LAK on r2SCAN geometries gives Ge (Fd-3m) with Ga on 1.56% of the Ge sites (6.8×10²⁰ cm⁻³) (periodic array of neutral dopants, at the undoped r2SCAN lattice, no spin-orbit coupling, conduction band edge taken at L) (remark: not checked against measurements) a number of free holes per dopant atom of 1.
HSE06 on r2SCAN geometries predicts that F-43m SiGe containing 7.3×10²⁰ cm⁻³ of In_Si defects (3.12% of Si sites) (ordered alloy, periodically repeated neutral dopants, lattice constants fixed at the undoped r2SCAN values, no SOC) (remark: not checked against measurements) has a number of free holes per dopant atom of 1 and a theoretical host bandgap before doping of 1.091 eV.
DFT (r2SCAN) predicts that F-43m InAs containing 5.6×10²⁰ cm⁻³ of Cd_In defects (3.12% of In sites) (periodic dopant array, charge state q = 0, cell fixed to the undoped r2SCAN+rVV10 lattice, no SOC) (remark: not checked against measurements) has a number of free holes per dopant atom of 1.
LAK on r2SCAN geometries gives heavily doped Si (Fd-3m) with Al substituting for 0.781% of the host atoms (3.9×10²⁰ cm⁻³) (regularly spaced neutral dopants, constrained to the pristine r2SCAN cell, no SO coupling) (remark: not checked against measurements) a number of free holes per dopant atom of 1.
TASK on r2SCAN+rVV10 geometries predicts that Nb-doped 2H-MoSe2 (P63/mmc, 12.5% of Mo sites substituted, 2.0×10²¹ cm⁻³) (layered bulk, periodic dopants (q = 0), undoped r2SCAN+rVV10 cell, w/o SOC) (remark: not checked against measurements) has a number of free holes per dopant atom of 1.
TASK on r2SCAN geometries gives F-43m InP containing 7.3×10²⁰ cm⁻³ of C_P defects (3.7% of P sites) (periodic dopant array, charge state q = 0, cell fixed to the undoped r2SCAN+rVV10 lattice, no SOC) (remark: not checked against measurements) a number of free holes per dopant atom of 1.
r2SCAN on r2SCAN+rVV10 geometries gives 2H-MoTe2:As (P63/mmc, [As] = 5.4×10²⁰ cm⁻³, 2.08% of Te sites) (layered bulk, periodic dopants (q = 0), undoped r2SCAN+rVV10 cell, w/o SOC) (remark: not checked against measurements) a number of free holes per dopant atom of 1.
r2SCAN on r2SCAN+rVV10 geometries predicts that 2H-WS2:Ta (P63/mmc, [Ta] = 5.7×10²⁰ cm⁻³, 3.12% of W sites) (layered bulk, periodic dopants (q = 0), undoped r2SCAN+rVV10 cell, w/o SOC) (remark: not checked against measurements) has a number of free holes per dopant atom of 1.
LAK on r2SCAN geometries gives GaAs (F-43m) with Be on 3.12% of the Ga sites (6.9×10²⁰ cm⁻³) (periodic array of neutral dopants, at the undoped r2SCAN lattice, no spin-orbit coupling) (remark: not checked against measurements) a number of free holes per dopant atom of 1.
LAK on r2SCAN geometries predicts that F-43m SiGe containing 8.7×10²⁰ cm⁻³ of Ga_Ge defects (3.7% of Ge sites) (ordered alloy, periodically repeated neutral dopants, lattice constants fixed at the undoped r2SCAN values, no SOC) (remark: not checked against measurements) has a number of free holes per dopant atom of 1.
TASK on r2SCAN+rVV10 geometries gives 2H-MoTe2:Nb (P63/mmc, [Nb] = 4.1×10²⁰ cm⁻³, 3.12% of Mo sites) (layered bulk, periodic dopants (q = 0), undoped r2SCAN+rVV10 cell, w/o SOC) (remark: not checked against measurements) a number of free holes per dopant atom of 1.
DFT (r2SCAN) gives 3C-SiC (F-43m) with B on 3.12% of the Si sites (1.5×10²¹ cm⁻³) (periodic array of neutral dopants, at the undoped r2SCAN lattice, no spin-orbit coupling) (remark: not checked against measurements) a number of free holes per dopant atom of 1.
DFT (r2SCAN) predicts that InAs (F-43m) with 6.25% of the As atoms replaced by Si (1.1×10²¹ cm⁻³) (periodic dopant array, charge state q = 0, cell fixed to the undoped r2SCAN+rVV10 lattice, no SOC) (remark: not checked against measurements) has a number of free holes per dopant atom of 1.
TASK on r2SCAN geometries predicts that F-43m SiGe containing 8.7×10²⁰ cm⁻³ of Al_Si defects (3.7% of Si sites) (ordered alloy, periodically repeated neutral dopants, lattice constants fixed at the undoped r2SCAN values, no SOC) (remark: not checked against measurements) has a number of free holes per dopant atom of 1.
DFT (r2SCAN) predicts that hexagonal SiC (4H, P6₃mc) containing 7.6×10²⁰ Ga atoms/cm³ in place of 1.56% of the Si atoms (neutral dopant in a periodic supercell, hexagonal site with 4 C neighbors, undoped r2SCAN lattice parameters, 3m site symmetry, without SOC) (remark: not checked against measurements; another form is close in energy, and other methods may prefer it) has a number of free holes per dopant atom of 1.
TASK on r2SCAN geometries predicts that F-43m InAs containing 6.6×10²⁰ cm⁻³ of Be_In defects (3.7% of In sites) (periodic dopant array, charge state q = 0, cell fixed to the undoped r2SCAN+rVV10 lattice, no SOC) (remark: not checked against measurements) has a number of free holes per dopant atom of 1.
DFT (r2SCAN) predicts that F-43m SiGe containing 3.7×10²⁰ cm⁻³ of In_Ge defects (1.56% of Ge sites) (ordered alloy, periodically repeated neutral dopants, lattice constants fixed at the undoped r2SCAN values, no SOC) (remark: not checked against measurements) has a number of free holes per dopant atom of 1.
TASK on r2SCAN geometries predicts that heavily doped Ge (Fd-3m) with Ga substituting for 0.463% of the host atoms (2.0×10²⁰ cm⁻³) (regularly spaced neutral dopants, constrained to the pristine r2SCAN cell, no SO coupling, CBM assigned to the L point) (remark: not checked against measurements) has a number of free holes per dopant atom of 1.
TASK on r2SCAN geometries predicts that F-43m InAs containing 5.6×10²⁰ cm⁻³ of C_As defects (3.12% of As sites) (periodic dopant array, charge state q = 0, cell fixed to the undoped r2SCAN+rVV10 lattice, no SOC) (remark: not checked against measurements) has a number of free holes per dopant atom of 1.
TASK on r2SCAN geometries predicts that F-43m SiGe containing 3.7×10²⁰ cm⁻³ of Ga_Ge defects (1.56% of Ge sites) (ordered alloy, periodically repeated neutral dopants, lattice constants fixed at the undoped r2SCAN values, no SOC) (remark: not checked against measurements) has a number of free holes per dopant atom of 1.
r2SCAN on r2SCAN+rVV10 geometries gives 2H-MoSe2:Ta (P63/mmc, [Ta] = 5.0×10²⁰ cm⁻³, 3.12% of Mo sites) (layered bulk, periodic dopants (q = 0), undoped r2SCAN+rVV10 cell, w/o SOC) (remark: not checked against measurements) a number of free holes per dopant atom of 1.
LAK on r2SCAN geometries predicts that F-43m SiGe containing 7.3×10²⁰ cm⁻³ of B_Ge defects (3.12% of Ge sites) (ordered alloy, periodically repeated neutral dopants, lattice constants fixed at the undoped r2SCAN values, no SOC) (remark: not checked against measurements) has a number of free holes per dopant atom of 1.
DFT (r2SCAN) gives F-43m InP containing 6.1×10²⁰ cm⁻³ of Be_In defects (3.12% of In sites) (periodic dopant array, charge state q = 0, cell fixed to the undoped r2SCAN+rVV10 lattice, no SOC) (remark: not checked against measurements) a number of free holes per dopant atom of 1.
LAK on r2SCAN geometries gives Ga-doped 4H-SiC (P6₃mc, 1.0×10²¹ cm⁻³, 2.08% of Si sites substituted) (neutral dopant in a periodic supercell, hexagonal site with 4 C neighbors, undoped r2SCAN lattice parameters, 3m site symmetry, without SOC) (remark: not checked against measurements; another form is close in energy, and other methods may prefer it) a number of free holes per dopant atom of 1.
DFT (r2SCAN) predicts that GaAs (F-43m) with Si on 3.7% of the As sites (8.1×10²⁰ cm⁻³) (periodic array of neutral dopants, at the undoped r2SCAN lattice, no spin-orbit coupling) (remark: not checked against measurements) has a number of free holes per dopant atom of 1.
LAK on r2SCAN+rVV10 geometries gives 2H-MoS2:P (P63/mmc, [P] = 7.7×10²⁰ cm⁻³, 2.08% of S sites) (layered bulk, periodic dopants (q = 0), undoped r2SCAN+rVV10 cell, w/o SOC) (remark: not checked against measurements) a number of free holes per dopant atom of 1.
DFT (r2SCAN) predicts that F-43m InP containing 3.1×10²⁰ cm⁻³ of Be_In defects (1.56% of In sites) (periodic dopant array, charge state q = 0, cell fixed to the undoped r2SCAN+rVV10 lattice, no SOC) (remark: not checked against measurements) has a number of free holes per dopant atom of 1.
TASK on r2SCAN geometries gives heavily zinc-doped GaN (P63mc, 2.78% of the gallium replaced, 1.2×10²¹ dopant atoms/cm³) (regularly spaced neutral dopants, constrained to the pristine r2SCAN cell, no SO coupling) (remark: not checked against measurements; one dopant per cell can't show mixed charge states) a number of free holes per dopant atom of 1.
HSE06 on r2SCAN+rVV10 geometries gives 2H-WSe2 (P63/mmc) with Nb on 4.17% of the W sites (6.7×10²⁰ cm⁻³) (bulk layered crystal, periodic array of neutral dopants, at the undoped r2SCAN+rVV10 lattice, no spin-orbit coupling) (remark: not checked against measurements) a number of free holes per dopant atom of 1 and a theoretical host bandgap before doping of 1.497 eV.
LAK on r2SCAN geometries gives B-doped 3C-SiC (F-43m) with 3.7% of the Si sites substituted (1.8×10²¹ cm⁻³) (regularly spaced neutral dopants, constrained to the pristine r2SCAN cell, no SO coupling) (remark: not checked against measurements) a number of free holes per dopant atom of 1.
LAK on r2SCAN geometries predicts that InP (F-43m) with C on 1.56% of the P sites (3.1×10²⁰ cm⁻³) (periodic array of neutral dopants, at the undoped r2SCAN+rVV10 lattice, no spin-orbit coupling) (remark: not checked against measurements) has a number of free holes per dopant atom of 1.
HSE06 on r2SCAN geometries gives SiGe (F-43m) with 6.25% of the Si atoms replaced by Tl (1.5×10²¹ cm⁻³) (ordered alloy, periodically repeated neutral dopants, lattice constants fixed at the undoped r2SCAN values, no SOC) (remark: not checked against measurements) a number of free holes per dopant atom of 1 and a theoretical host bandgap before doping of 1.091 eV.